crystal  case  functional  average distance to 2 neighbouring Si atoms from the defect F whose closest Si is further away [Å]  length of the shortest F–Si bond at the defect center [Å]  total magnetic moment (spin contribution) [μB]
sinoite (disilicon dinitride oxide)  fluorine-fluorine pair (F_O–F_O), C1 geometry, q = 0  DFT (r2SCAN)  1.793  1.745  0